{"formula": "NiV3", "sg": "Pm-3n", "case": "niobium dopant on a vanadium site, 1 out of 24", "xc": "vdW-DF2", "near-Fermi-level density of states (DOS, window half-width ≈ 0.4 eV) [states/eV per atom]": 1.359}
{"formula": "TiPd5Sb", "sg": "P4/mmm", "case": "neutral Pd vacancy (10-fold site), 28-atom cell", "xc": "r2SCAN meta-GGA", "near-Fermi-level density of states (DOS, window half-width ≈ 0.4 eV) [states/eV per atom]": 0.556}
{"formula": "AuHf4Rh", "sg": "P4/mmm", "xc": "HSE06 hybrid DFT", "near-Fermi-level density of states (DOS, window half-width ≈ 0.4 eV) [states/eV per atom]": 0.423}
{"formula": "Hf5TiC3N3", "sg": "P3m1", "case": "neutral N vacancy (site 1 of 3), 36-atom cell", "xc": "r2SCAN+rVV10+SOC", "near-Fermi-level density of states (DOS, window half-width ≈ 0.4 eV) [states/eV per atom]": 0.252}